Computed values

H interstitial in an amorphous In-Ti mixed oxide (In:Ti = 5:1 by moles of metal), 155-atom sample no. 6 | DD-PBE0 (remark: a learned potential made the glass; not checked against measurements) | transition level below conduction band (+1/-1, between each charge's most stable site, counting only the hydride at -1) -0.71 eV | transition level below conduction band (+1/-1, between each charge's most stable site) -0.24 eV
m-zirconium(IV) oxide, interstitial Ti | HSE06 (remark: a lower state may be missing; less sure for a partly filled d or f shell; a charge may not be stable; the host's gap may be too narrow; this method missed its lab check) | transition level below conduction band (-1/-2) 0.16 eV
O interstitial in an amorphous Ga-Zn mixed oxide (Ga:Zn = 2:1 by moles of metal), mean over sites | HSE06 (remark: a learned potential made the glass; not checked against measurements, and a related check on crystals missed; the RPA puts such levels lower in energy) | transition level below conduction band (0/-2) 1.63 eV
two H on one O site, (2H)_O, in amorphous InGaZnO4 with a low density of 4.75 g/cm³, mean over sites | HISS (remark: a learned potential made the glass; not checked against measurements) | transition level below conduction band (+2/0) 0.21 eV | transition level below conduction band (+2/0, after any downhill hop at each charge) 0.16 eV